Calculated properties

DFT-PBEsol gives Cd3SSeTe (space group Pmm2) (2 + 2 superlattice) a hole effective mass (harmonic mean over directions) of 0.233 m_0.

PBE+D3(BJ) gives WMoS<sub>2</sub>Te<sub>2</sub> (space group P3m1, trigonal) a hole effective mass (harmonic mean over directions) of 0.856 m_0.